We ran r2SCAN on Ti2GeN (P63/mmc) and found that its r2SCAN superconducting gap anisotropy on the Fermi surface is 81 %, its clean-limit coherence length (r2SCAN) is 382 nm, its λL (clean limit, r2SCAN) is 46 nm, its twice the first moment of the Eliashberg function α²F(ω) in r2SCAN is 629 meV² and its logarithmic moment ω_log of the Eliashberg spectral function at the r2SCAN level is 27.6 meV.